Calculated properties

Al₂Ga₄PAs₅ in P1 by DFT (r2SCAN) -> lattice constant a 3.990 Å, lattice constant b 6.902 Å, lattice constant c 10.54 Å
rutile plumbic oxide, Re at the Pb position, 1-in-8 replacement by hybrid DFT (HSE06) (remark: doubtful: it includes the strain energy of another functional's geometry) -> substitution energy -2.44 eV
Co₄MoNbTi₆ in I4/mmm by hybrid DFT (HSE06) -> energy of formation -0.05 eV per atom
CoCr₈ in I4/mmm by DFT-PBEsol -> volume 11.1 Å³ per atom
Na5HCl4 in R-3m, (11-20) surface, 7.8 Å film by hybrid DFT (HSE06) -> ionization potential 5.63 eV
Ag₃Au₂La₃ in P6̄2m, neutral H interstitial, 24-atom supercell, elemental reference states by AM05 (remark: doubtful: it includes the strain energy of another functional's geometry) -> defect formation energy -0.53 eV
VMo₂Se₂Te₄ in P3m1, neutral Se monovacancy (site 2 of 2), 36-atom simulation cell by DFT (r2SCAN) -> theoretical gap between filled and empty levels 0.000 eV
ordered Sn₀.₁₂₅Ge₀.₁₂₅Si₀.₇₅ in Pmm2, neutral Ge monovacancy, 32-atom supercell, elemental reference states by hybrid DFT (HSE06) (remark: doubtful: it includes the strain energy of another functional's geometry) -> defect formation energy 4.15 eV
AlAu₂Mn in P4/mmm, neutral Au monovacancy, 32-atom simulation cell by DFT (r2SCAN) (remark: not the ground state) -> density of states within about 0.4 eV of the Fermi level 0.389 states/eV per atom, spin polarisation near the Fermi level -24.30 %, net spin moment of the cell 33.91 μB, largest spin moment on one atom 4.260 μB
CoNi2Cu3Al6 in Cmmm, neutral Ni-on-Cu antisite (next to 8 Al, 3 Cu and 3 Ni), 24-atom cell, from the pure elements by DFT-PBEsol -> defect formation energy -0.87 eV
PdRh₂Ti₃ in P4/mmm by DFT (r2SCAN) -> density of states within about 0.2 eV of the Fermi level 1.252 states/eV per atom
VRh2 in Fmmm by DFT (r2SCAN) -> density of states within about 0.4 eV of the Fermi level 1.100 states/eV per atom
RhSrF₆ in R3̄m, neutral H interstitial, 24-atom supercell, elemental reference states by DFT (LDA) (remark: doubtful: it includes the strain energy of another functional's geometry) -> defect formation energy -1.04 eV
Ir₂HfSc in P4/mmm, Ag at the Ir position, 1-in-16 replacement by DFT-PBEsol -> density of states within about 0.4 eV of the Fermi level 0.588 states/eV per atom
ordered PbSe₀.₅Te₀.₅ in Pmmn, (1 0 0) surface plane, t_film = 4.4 Å by hybrid DFT (HSE06) -> electron affinity 3.27 eV
ZrCrB in P4/nmm, neutral Zr vacancy, 24-atom cell, from the pure elements by hybrid DFT (HSE06) (remark: doubtful: it includes the strain energy of another functional's geometry) -> defect formation energy 5.12 eV